cobalt disilicide (space group Fm-3m, cubic), fluorite phase, (110)[1-10] shear deformation with the remaining strain components free to relax; RPBE (remark: not checked against measurements; in r2SCAN an instability sets in before the peak); engineering shear strain γm corresponding to the stress maximum 49 %
aqueous conversion of [Co(C5H7O2)2(H2O)2] (octahedral, quartet, ligand bound by 4 carbonyl O) to [Co(C5H7O2)2(H2O)] (trigonal bipyramidal, quartet, ligand bound by 4 carbonyl O), balanced by liquid water; ligand, in any protonation state: acetylacetonate; ωB97M-V/SMD//B3LYP-D4 with no outer waters (remark: not checked against measurements); standard ΔG at 25 °C 16.1 kJ/mol
o-hafnium dioxide (space group Pca2_1, orthorhombic), Ti substitutional on Hf paired with a F substitutional on O, charge +2, spin 1/2, on the O site with 3 Hf at a mean 2.10 Å, about C1 symmetry, nucleus: O with 3 Hf at 2.01 to 2.20 Å, 4.98 Å from the atom with the most spin; r2SCAN on HSE06 geometries (remark: the electron may be partly the host's own); ¹⁷O quadrupole coupling constant 1.63 MHz; Voronoi spin population of the atom 0.022 electrons
β-Ga2O3:S (C2/m, [S] = 6.3×10²⁰ cm⁻³, on 1.11% of O sites), supercell with periodic neutral dopants, site neighbouring 3 Ga with 1 at tetrahedral sites, lattice constants from r2SCAN for the undoped host, no spin-orbit; r²SCAN (remark: not checked against measurements); number of free charge carriers in the host bands per impurity atom 0.00
TiN/AlN/TiN stack in short circuit ((0001)-oriented wurtzite film, Ti-terminated (111) electrodes), 8 cation planes thick, rock-salt TiN strained to fit the film, abrupt single-domain model, with 1 N added for each outermost cation at its top interface, polarized away from the top interface; TASK on r2SCAN+rVV10 geometries (remark: not checked against measurements; an electrode reconstructed); out-of-plane electric field Ez inside the film (negative if antiparallel to P) -7.1 MV/cm
short-circuited Nb(001)/Hf0.5Zr0.5O2(001)/Nb(001) capacitor with the film in the ferroelectric Pca2_1 phase, 8 cation layers thick, ordered alloy, bcc Nb strained to match the film, abrupt interfaces, single domain, polarization referenced to cubic fluorite; LDA on r2SCAN+rVV10 geometries (remark: the same calculation in HSE06 missed its lab check); Schottky barrier for electrons ΦBn (P away from the contact) 1.11 eV; Schottky barrier for electrons ΦBn (P toward the contact) 0.85 eV; Φp (P pointing away from the interface) 2.88 eV; hole SBH at the interface on the head side of the polarization vector 3.14 eV
gaseous CuCp(NH3), name: ammine(cyclopentadienyl)copper; CCSD(T)//ωB97X-D3(BJ) (remark: not checked against measurements; more diffuse functions might bind the anion more); adiabatic electron affinity 0.19 eV; vertical photodetachment energy of the anion 0.26 eV
gaseous POF3, name: phosphoryl fluoride; binary-encounter-Bethe (BEB) theory on Hartree-Fock orbitals with an ωB97M-V threshold (remark: this method missed its lab check); maximum of the total ionization cross section σ_ion(E) for electron collisions 6.12 Å²
a-In–Ga–Zn–O with cation ratio In:Ga:Zn = 2:1:3, Zn atom (bonded to 4 O; 3.24 Å from the defect) at an O vacancy holding one H (charge -1; as H on metal; the missing O was bonded to 1 In, 1 Ga and 1 Zn; nearest metals Zn at 1.7 Å, Ga at 1.7 Å, In at 2.3 Å, In at 2.8 Å and Zn at 3.2 Å); r²SCAN (remark: not checked against measurements; a learned potential made the glass; it may ionize in a larger cell; metals trap two of the electrons, and in HSE06 such forms are almost never as stable as charge +1; without the cell's charged background, about 0.2 eV higher per unit of positive charge; with the core hole its sign may differ); initial-state Zn 1s core-level shift (CLS) from the mean Zn binding energy in the defect-free film -0.14 eV; change in the atom's initial-state Zn 1s binding energy on introducing the defect -0.13 eV
cobalt precursor CCTBA adsorbed on a clean titanium (0001) surface, coverage 0.84 × 10¹⁴ cm⁻², molecular state; vdW-DF2 (remark: partly dissociated, with a bond stretched by over 18%; at best metastable, as a reacted form is lower in r2SCAN+rVV10); shortest Co-Ti bond length between adsorbate and surface 2.56 Å
solid Ti(C5H4tBu)(C5H7N2)Cl2 (C5H7N2 has SMILES Cc1cc(C)[n-]n1), molecular crystal, SG P-1, 2 f.u./primitive cell; rev-vdW-DF2 (remark: this method missed its lab check on differences between like compounds; this functional's sublimation energies depend on the pseudopotentials); vibrationless sublimation energy Δ_subE at 0 K 130.4 kJ/mol; molar enthalpy of sublimation at T = 298 K 125.1 kJ/mol; static sublimation energy without molecular relaxation 139.4 kJ/mol; conformational energy change from the in-crystal to the relaxed gas-phase geometry -9.0 kJ/mol
amorphous InGaZnO4 surface with 6.9 OH groups per square nanometer, reaction O-H* + SiMe3(NHSiMe3) → O-SiMe3* + SiMe3(NH2) (first ligand exchange), lateral cell size 1.16 nm²; transition-state theory on HSE06-D3(BJ)//r2SCAN+rVV10 (remark: r2SCAN+rVV10 missed its lab check on barriers; one patch of a glass that a learned potential made); common logarithm of the rate coefficient in s⁻¹ for reaction from the adsorbed state at T = 100 °C -5.4; common logarithm of the rate coefficient in s⁻¹ for reaction from the adsorbed state at T = 200 °C -1.8; common logarithm of the rate coefficient in s⁻¹ for reaction from the adsorbed state at T = 300 °C 0.6; common logarithm of the rate coefficient in s⁻¹ for reaction from the adsorbed state at T = 400 °C 2.2
divanadium nitride (space group P-31m, trigonal), Mo diffusing interstitially; r²SCAN; q_Bader(Mo) at the transition state -0.37 e; μ(Mo) at the transition state 0 Bohr magnetons; saddle-point relaxation volume 17.9 Å³; minimum Mo-N distance at the transition state 2.20 Å; minimum Mo-V distance at the transition state 2.31 Å
gaseous CoCp(NCMe), name: (acetonitrile)(cyclopentadienyl)cobalt; G0W0@ωB97X-D3(BJ)//ωB97X-D3(BJ) (remark: not checked against measurements; a ground state's spin is unsure); negative of the energy of occupied level 7 relative to vacuum, counted from the highest, degenerate levels grouped 9.0 eV; negative of the energy of occupied level 8 relative to vacuum, counted from the highest, degenerate levels grouped 9.2 eV; negative of the energy of occupied level 9 relative to vacuum, counted from the highest, degenerate levels grouped 9.8 eV; negative of the energy of occupied level 10 relative to vacuum, counted from the highest, degenerate levels grouped 10.4 eV; negative of the energy of occupied level 11 relative to vacuum, counted from the highest, degenerate levels grouped 10.4 eV; negative of the energy of occupied level 12 relative to vacuum, counted from the highest, degenerate levels grouped 12.6 eV
gas-phase dissociative ionization e⁻ + Nb(NtBu)(OH) → Nb(NtBu) + OH⁺ + 2 e⁻; CCSD(T)//ωB97X-D3(BJ) (remark: not checked against measurements; a ground state's spin is unsure); thermochemical threshold at 0 K 17.81 eV
amorphous oxide of In and Ga in the atomic ratio 3:1, O atom (neighbours Ga at 1.96 Å (which has 4 O), Ga at 1.97 Å (4 O), In at 2.17 Å (4 O); 2.24 Å from the defect) at an O vacancy (charge +2; the missing O was bonded to 3 In and 1 Ga; nearest metals Ga at 2.0 Å, In at 2.3 Å, In at 2.7 Å, In at 2.8 Å and In at 3.1 Å), 1 eV broadening, energies calibrated against the measured ZnO peak; r2SCAN with a full core hole (remark: not checked against measurements; a learned potential made the glass); X-ray absorption cross-section σ at O K-edge peak 1 of 3 1.16 Mb; O K-edge XAS intensity at the top of peak 2 of 3 (as a cross section) 0.84 Mb; maximum cross-section of the 3rd of 3 peaks in the O K-edge absorption spectrum 0.46 Mb
TaC (space group Fm-3m), free-standing 0.63 nm thick (110) film, 4 atomic layers, 300 K, current along [001]; r²SCAN (remark: not checked against measurements); ballistic Landauer conductance per unit width at μ − EF = -0.2 eV 5.34 G₀/nm; ballistic Landauer conductance per unit width at μ − EF = -0.1 eV 5.31 G₀/nm; ballistic Landauer conductance per unit width at μ − EF = +0.1 eV 5.06 G₀/nm; ballistic Landauer conductance per unit width at μ − EF = +0.2 eV 4.98 G₀/nm
zinc-blende SiGe (space group F-43m), interstitial Mn, an ordered alloy, charge +2, spin 5/2, about Td symmetry, nucleus: Si with 4 Ge at 2.40 to 2.47 Å and 1 Mn at 2.51 Å, 2.51 Å from the atom with the most spin, mean of 4 alike; r2SCAN on HSE06 geometries; Voronoi spin population of the atom 0.053 electrons
Sb_5/1T-HfS2 (monolayer), lowest in energy among the heaped or upright isomers; r2SCAN+rVV10; minimum Sb-Sb interatomic distance in the cluster 2.82 Å; shortest adsorbate–S(surface) distance 2.61 Å; cluster net charge from Bader analysis 0.70 e; net spin magnetisation of the cluster by Hirshfeld partitioning 0.0 Bohr magnetons; cluster adhesion energy referenced to the unrelaxed gas-phase cluster in its supported shape (positive means bound) 1.22 eV
bare MgO(100), one impact of a neutral 25 eV H atom, incident along the normal, on a line that passes 1.09 Å from O at the top and 1.11 Å from Mg at the top, slab at 0 K, at the moment of the greatest force on the projectile; RPBE on r2SCAN geometries (remark: not checked against measurements; one trajectory, not a mean); potential energy V (zero for the slab at rest with the projectile far away) 16.83 eV
pristine Ge(100) in the p(2×2) asymmetric-dimer structure, band of the rock of CH3 bonded to N (mixed with the antisymmetric deformation of CH3 bonded to N; the highest in wavenumber of 3 such; 4 modes per cell) at the reacting site after the step Hf(NMe2)4 → Hf(NMe2)3* + NMe2*, A_cell = 1.3 nm²; PBEsol (remark: not checked against measurements; another conformer than in r2SCAN+rVV10; the product may have lower forms); IIR per cell (E ⊥ surface) 19 km/mol
gaseous AsCl2(OiPr), name: dichloro(isopropoxy)arsine; G0W0@ωB97X-D3(BJ)//ωB97X-D3(BJ); negative of the energy of occupied level 1 relative to vacuum, counted from the highest, degenerate levels grouped 10.7 eV; negative of the energy of occupied level 2 relative to vacuum, counted from the highest, degenerate levels grouped 11.0 eV; negative of the energy of occupied level 3 relative to vacuum, counted from the highest, degenerate levels grouped 11.4 eV; negative of the energy of occupied level 4 relative to vacuum, counted from the highest, degenerate levels grouped 11.7 eV; negative of the energy of occupied level 5 relative to vacuum, counted from the highest, degenerate levels grouped 11.9 eV; negative of the energy of occupied level 6 relative to vacuum, counted from the highest, degenerate levels grouped 12.3 eV
aluminum nitride, H interstitial defect paired with a Ca substitutional on Al, charge +1, spin 1/2, about C1 symmetry, nucleus: N with 3 Al at 1.90 to 1.94 Å and 1 Ca at 2.24 Å, with the most spin; DD-PBE0 on HSE06 geometries; isotropic hyperfine parameter A_iso of ¹⁴N 22.3 MHz; dipolar hyperfine coupling T of ¹⁴N (A∥ = A_iso + 2T) 35.7 MHz; ¹⁴N quadrupole coupling constant e²qQ/h 5.25 MHz; Voronoi spin population of the atom 0.756 electrons
atomic Si adsorbed on Si-terminated Mo3Si(110) precovered with 8.9 C per nm², lateral cell area: 1.35 nm²; rev-vdW-DF2 (remark: the surface itself rearranges; the layer rearranges into a higher form than its reference, and a lower one may exist; an adsorbed atom has sunk below the surface; an adsorbed state may be short-lived; may include a further rebuilding of the surface); sum of net atomic Bader charges over the adsorbate -0.32 e; work function shift upon adsorption -0.05 eV; wavenumber of the stiffest harmonic adsorbate mode 397 cm-1